[TeF₃(OH)](aq) + HF ⇌ [TeF₄(H₂O)](aq) by r2SCAN-D4/SMD//B3LYP-D4 with no outer waters (remark: not checked against measurements, and ωB97M-V/SMD's mean absolute error on binding constants is 9.3 log units) => log10 of the equilibrium constant at 25 °C 2.3